{"compound": "PbMg4TeS2Se2", "space_group": "Cm", "method": "PBEsol+D3(BJ)", "remark": "doubtful: it includes the strain energy of another functional's geometry", "ΔE_mix vs. C2/m PbMg4S3Se2 and C2/m PbMg4Te3Se2 [meV per atom]": 12.47}